DFT results

LiAg3Bi4Zr2O8Se4 (space group C222); r²SCAN; avg. distance from Ag to its 8 NNs 2.714 Å
Ag8Ga2Sb (space group #12); GGA-PBEsol; avg. distance from Ag to its 8 NNs 2.863 Å
Ag5AuSn2 (space group #38); r²SCAN; avg. distance from Ag to its 8 NNs 2.940 Å